DFT results

formula  space group  method  bulk resistivity at room temperature [uOhm cm]
Ca2AuZn3  Cm  r2SCAN  28.5